fluorine-passivated α-Al₂O₃(0001) with 10.2 fluorine atoms per nm², reaction Al* + F* + C2H6(g) → Al(C2H5)* + HF(g) at a top Al atom (originally bonded to 3 F and 3 O), in a rebuilt form of the surface, 1.37 nm² cell by rev-vdW-DF2//r2SCAN+rVV10 (remark: not checked against measurements; a state may be metastable; the starting site has a lower form; the surface has many rebuilt forms, and lower ones may exist) => reaction energy of the ligand's uptake 1.76 eV